Computed values

1. HfO$_2$(001) (monoclinic, clean surface), surface Hf atom (bonded to 6 O; 0.8 Å below the adsorbate-free surface's top heavy atom) beside intact adsorbed AlMe2Cl, surface coverage 0.95 nm⁻²: r²SCAN on r²SCAN+rVV10 geometries (remark: the surface is metastable, as it has a lower form; a bond of the surface opens) net Bader charge of the hafnium atom in the ground state 2.66 e, Bader charge of Hf with the core hole (hole charge included) 2.79 e
2. hafnon (hafnium orthosilicate), Vac$_\text{O}$-Vac$_\text{O}$ associate, charge +2, atom: Hf with 6 O at 2.09 to 2.15 Å, 2.4 Å from the defect: r2SCAN meta-GGA (remark: the vacancy's electrons may be shared out unevenly) net Bader charge on Hf in the ground state 2.66 e, Hf Bader charge variation ΔQ with respect to the perfect lattice -0.08 e